{"formula": "structurally distorted (100)-oriented cubic TaN with a bare surface", "case": "Si atom (bonded to 2 H and 2 N, and to N of the surface) of intact adsorbed SiH2(NHtBu)2, adsorbed at an areal density of 0.65/nm²", "xc": "RPBE ΔSCF on r2SCAN+rVV10 geometries", "remark": "its lab check passed, but had no case like this; the thin slab distorts; the surface is metastable, as it has a lower form; the slab is probably too thin, so it may be 0.4 eV off", "EB(Si 2p3/2) (EF = 0, calibrated to one experimental line) [eV]": 102.28}
{"formula": "F-doped ML MoS₂, 2.9 nm⁻² of F on S sites", "case": "recoil ejection of MoF from the surface, single trajectory, E_recoil = 14.24 eV, MoF with its bridging ligands kicked collectively along the outward normal, 5 Mo–S + 1 F–Mo bonds to the surface, Mo depth 1.53 Å below the top atom, cell area 1.40 nm², 0 K", "xc": "r2SCAN molecular dynamics", "magnetisation integrated within the MoF group's atomic spheres at t = 117.69 fs [μB]": 2.86, "magnetisation integrated within the MoF group's atomic spheres at t = 142.1 fs [μB]": 3.56, "magnetisation integrated within the MoF group's atomic spheres at t = 168.25 fs [μB]": 3.76, "magnetisation integrated within the MoF group's atomic spheres at t = 204.14 fs [μB]": 3.88, "magnetisation integrated within the MoF group's atomic spheres at t = 249.91 fs [μB]": 4.00}
{"formula": "InAl₃As₄", "sg": "P4̄3m, cubic", "case": "Cl interstitial, atomically ordered alloy, each species in equilibrium with its pure elemental phase", "xc": "rev-vdW-DF2 with HSE06 band edges", "remark": "a lower state may be missing; not checked against measurements", "midgap formation energy [eV]": 0.97, "equilibrium charge state for a mid-gap Fermi level [e]": -1}
{"formula": "amorphous In-Ga-Zn oxide (In:Ga:Zn = 2:3:1)", "case": "O atom (neighbours In at 2.08 Å (which has 6 O), In at 2.09 Å (6 O), In at 2.14 Å (6 O)), defect-free, quenched sample 7, 1 eV broadening, energy scale calibrated to ZnO's measured peak", "xc": "r2SCAN with a full core hole", "remark": "not checked against measurements; a learned potential made the glass", "σ_peak (O K-edge absorption, 1st of 2 peaks) [Mb]": 1.34, "X-ray absorption cross-section σ at the 2nd of 2 O K-edge peaks [Mb]": 0.76}
{"formula": "amorphous phase of In-Ga-Zn-O with 1:4:1 cation stoichiometry", "case": "O atom (neighbours Ga at 1.86 Å (which has 4 O), Ga at 1.92 Å (5 O), In at 2.09 Å (5 O)), quenched, defect-free, sample ID 2, 1 eV broadening applied, energy calibrant: measured ZnO peak", "xc": "LAK with a full core hole on r2SCAN geometries", "remark": "such values missed their lab check; a learned potential made the glass", "X-ray absorption onset E_onset at the O K edge (0.25 Mb criterion) [eV]": 532.54, "E_centroid (O K-edge XAS, 528–548 eV) [eV]": 538.62, "O K-edge NEXAFS peak position (1st of 2) [eV]": 533.6, "energy of the 2nd of 2 maxima in the oxygen K-edge X-ray absorption spectrum [eV]": 536.6}
{"formula": "monoclinic HfO₂", "case": "In-F pair (In_Hf–F_O), defect charge -2, O site with CN = 3, host d(O–Hf) = 2.04–2.14 Å", "xc": "DFT (r2SCAN)", "remark": "such values missed their lab check", "initial-state O 1s core-level shift ΔEB with respect to the perfect crystal for the atom at 3.0 Å from the defect centre [eV]": -0.28, "initial-state O 1s core-level shift ΔEB with respect to the perfect crystal for the atom at 3.2 Å from the defect centre [eV]": -0.69, "initial-state O 1s core-level shift ΔEB with respect to the perfect crystal for the atom at 3.6 Å from the defect centre [eV]": -0.36, "initial-state O 1s core-level shift ΔEB with respect to the perfect crystal for the atom at 3.7 Å from the defect centre [eV]": -0.42, "initial-state O 1s core-level shift ΔEB with respect to the perfect crystal for the atom at 4.0 Å from the defect centre [eV]": -1.05, "initial-state O 1s ΔBE referenced to the defect-free host (1 atom, distance to defect center 4.1 Å, algebraic minimum over 2 nonequivalent sites at that distance) [eV]": -0.85}
{"formula": "pristine Al(111)", "case": "F atom (bonded to Mo; F-Mo 1.85 Å) of intact adsorbed MoF6, adsorbed at an areal density of 0.91/nm²", "xc": "RPBE ΔSCF on r2SCAN+rVV10 geometries", "remark": "not checked against measurements; at best metastable, as a reacted form is lower", "F 1s BE shift (after adding the work function of the surface without adsorbates, reference: F attached to Mo in MoF₆ vapor) [eV]": -4.95}
{"formula": "third transition state in the aqueous cleavage of the Si-B bond of SiF3-BH3⁻ (a cluster model of boron-doped silicon) by F⁻", "case": "3 further explicit waters, etchant at 1 mol/L, associative path; at this point: Si-F forms and Si-B breaks", "xc": "ωB97M-V/SMD//B3LYP-D4", "remark": "continuum solvation is poor at so high a charge", "Si-B Wiberg bond order (bond to the leaving group)": 0.18, "IAO partial charge of the central Si [e]": 1.98, "IAO charge on the leaving B [e]": -0.33, "Si-F Wiberg bond order (forming bond)": 0.07}
{"formula": "surface reaction Ta(CH₃)₃Cl₂(ad) → Ta(CH₃)₂Cl₂(ad) + CH₃(ad) on Al-terminated Al₃Ta(110) after deposition of 17.2 Al atoms/nm²", "case": "simulation cell of 1.4 nm² in the surface plane", "xc": "harmonic transition-state theory on RPBE//rev-vdW-DF2", "remark": "may be too fast, as any rise to the separated fragments isn't counted; DFT didn't follow the whole path; the reactant is unbound in this method, so this means little", "log10 kf(200 °C) in s⁻¹": 0.0, "log10 kf(300 °C) in s⁻¹": 2.1, "log10 kf(400 °C) in s⁻¹": 3.6}
{"formula": "H₂F₃⁻ attack on a Si(OSiH₃)(OH)F-OSiH₃ cluster representing SiO₂ with Si–O bond rupture in aqueous medium", "case": "3 additional explicit water molecules, 1 M etchant, associative mechanism", "xc": "LC-ωPBE-D3(BJ)/SMD//B3LYP-D4", "remark": "this method missed its lab check", "Gibbs free energy of association of the separated reactants into the reactant complex at 25 °C [kJ/mol]": 21.2, "free energy of the Si–F bond-forming transition state TS1 relative to the isolated reactants at 25 °C [kJ/mol]": 41.4, "ΔG(INT1, adduct) at 25 °C relative to separated reactants [kJ/mol]": 24.8, "Gibbs free energy change from the separated reactants to the second intermediate, an adduct, at 25 °C [kJ/mol]": 39.1, "Gibbs free energy of TS3 (Si-O bond cleavage) relative to the separated reactants at 25 °C [kJ/mol]": 48.1, "ΔG of the product complex vs. separated reactants (25 °C) [kJ/mol]": 7.0}
{"formula": "the aqueous cleavage of the Al-N bond of Al(NH2)2(NH3)-NHAl(NH2)2(NH3) (a cluster model of AlN) by HCl", "case": "3 further explicit waters, etchant at 1 mol/L, its parts already together, direct path with no adduct", "xc": "r2SCAN-D4/SMD//B3LYP-D4", "remark": "this method missed its lab check; includes the metal's uptake of water; the metal may hold too few waters; forms with a further bridge, which can be much lower, were left out", "Gibbs free energy of association of the separated reactants into the reactant complex at 25 °C [kJ/mol]": -314.1, "activation free energy with respect to the isolated reactants at 25 °C (Al–Cl formation with Al–N scission) [kJ/mol]": -210.4, "ΔG of the product complex vs. separated reactants (25 °C) [kJ/mol]": -271.7}
{"formula": "TiAl", "sg": "P4/mmm, tetragonal", "case": "bound Br–vacancy pair, with the vacancy on the Ti site,, relative to the vacancy-free host, Br adjacent to 4 Ti and 8 Al, HBr as Br source and H₂ as by-product, pure Ti as reservoir for the removed Ti", "xc": "DFT (r2SCAN)", "remark": "not checked against measurements; run without spin, though r2SCAN would give the crystal moments", "heat of solution without zero-point correction [eV]": 2.86, "E_sol (with ZPE) [eV]": 2.85}